Task: estimate the r²SCAN result for a Zn atom (bonded to 4 O; 3.12 Å from the defect) at an O vacancy holding two H (charge 0; as two H on metals; the missing O was bonded to 1 In, 1 Ga and 2 Zn; nearest metals Ga at 1.9 Å, Zn at 2.1 Å, Zn at 3.1 Å, In at 3.3 Å and In at 3.4 Å) in a-InGaZnO4 model prepared by cooling at 270 K/ps (remark: such values missed their lab check; a learned potential made the glass; includes a lasting rearrangement of the glass).
Answer: quadrupole coupling C_Q of ⁶⁷Zn -26.8 MHz and field-gradient asymmetry η 0.09